When thermal ALD of TiSi2 on Si/Ti-terminated C54-TiSi2(131) (axes a < b < c) from Ti(N(CH3)2)2Cl2, then Si3H8 (doses: 10 Pa for 2 s then 100 Pa for 10 s, with 5 s purges) is calculated with a mean-field microkinetic model on rev-vdW-DF2 (worse than guessing on published processes) (remark: this model missed its lab check; growth from the precursor alone may be false; the model has no sink for the precursor's carbon, so any that stays limits growth; saturation is unsure, as dense layers rebuild the surface; no growth of TiSi2, with solid C favoured; that may be false, as this functional puts deposition too far uphill; not yet steady), the net Si gain per ALD cycle at a substrate temperature of 400 °C is 0.096 atoms/nm² and the net Ti gain per ALD cycle at a substrate temperature of 400 °C is 0.048 atoms/nm².